Formula & System & Functional & Remark & Result \\
\hline
COOH adsorbed on Si-terminated CoSi2(111) & - & rev-vdW-DF2 & - & nearest-neighbour O_ads–Si_surf distance 1.80 angstrom; nearest-neighbour C_ads–Co_surf distance 1.89 angstrom; nearest-neighbour C_ads–Si_surf distance 2.37 angstrom; r_max(O–C), adsorbate-internal bonds 1.33 angstrom; d_O–H of the adsorbed species 0.98 angstrom \\
H2O surface species on NiSi(010) with Ni and Si in the outermost layer (axis lengths b < a < c) & - & rev-vdW-DF2 & - & nearest-neighbour O_ads–Si_surf distance 1.95 angstrom; r_max(O–H), adsorbate-internal bonds 1.01 angstrom \\
RuO4 on an unpassivated Si(100) wafer surface, p(2×2) with buckled dimers & coverage 0.85 per nm², reacted: 4 of its O on 1 Si, inserted into a surface bond, and in the surface 1 Si-Si bond opened & r2SCAN+rVV10 & - & shortest interfacial O-Si bond, adsorbate O to substrate Si 1.60 angstrom \\
Si-terminated C49-TiSi2(021) slab (cell edges a < c < b) with adsorbed CH3CH(CH3)OH & - & rev-vdW-DF2 & - & nearest-neighbour O_ads–Si_surf distance 2.04 angstrom; d(C–C) in the adsorbate 1.51 angstrom; d_C–O of the adsorbed species 1.49 angstrom \\
PO adsorbed on the (111) facet of NiSi2 with Si as the terminating layer & - & rev-vdW-DF2 & - & nearest-neighbour O_ads–Si_surf distance 1.72 angstrom; nearest-neighbour P_ads–Ni_surf distance 2.34 angstrom; nearest-neighbour P_ads–Si_surf distance 2.47 angstrom; d_O–P of the adsorbed species 1.69 angstrom \\
iPrOH adsorbed on dried amorphous SiO2, with strained, exposed Si and 1.4 free OH per nm² & coverage 0.69 per nm², intact & r2SCAN+rVV10 & one small patch, and a learned potential made the glass; the surface is metastable, as it has a lower form; at best metastable, as a reacted form is lower in r2SCAN+rVV10 & shortest interfacial O-Si bond, adsorbate O to substrate Si 1.82 angstrom; largest Δd(C-O) on adsorption 0.068 angstrom; largest Δd(C-H) on adsorption -0.013 angstrom; maximum adsorption-induced C–C bond length change -0.011 angstrom \\
OSiO adsorbed on Si-terminated IrSi(011) (axes b < a < c) & - & rev-vdW-DF2 & - & nearest-neighbour O_ads–Si_surf distance 1.69 angstrom; nearest-neighbour Si_ads–Ir_surf distance 2.36 angstrom; shortest bond from adsorbate Si to surface Si 2.58 angstrom; r_max(O–Si), adsorbate-internal bonds 1.71 angstrom \\